[RPBE//r²SCAN+rVV10] bare α-quartz SiO2(0001), closed by siloxane bridges, reaction WF6 → WF5* + F* (dissociative adsorption), 1.44 nm² cell (remark: not checked against measurements): reactant E_ad (negative for exothermic adsorption) = 0.16 eV, reaction energy from separated reactants to product at the most stable site found = 2.25 eV